Computed values

At the LDA level, RuTiBa2O6 (space group P4/mmm, tetragonal) shows a volume of 12.1 Å³/atom.
According to LDA, Hg2Cd2SeSTe2 (space group Pmm2) (+1% biaxial strain in the (001) plane) has a longest distance from Hg to its first shell of neighbours of 2.774 Å and a strain normal to the (001) plane of -1.490 %.
According to SevenNet-l3i5+D3(BJ) (machine-learned potential), ordered Sc0.5In0.5N (space group P4/mmm, tetragonal) (uniaxial strain ∥ [110]: -3%, transverse dimensions constant) (remark: without LO-TO splitting) has a highest zone-center phonon frequency of 491 cm-1.
According to PBEsol, AlGa3InSb5 (space group Imm2, orthorhombic) (remark: doubtful: it includes the strain energy of another functional's geometry) has a formation energy of -0.09 eV/atom.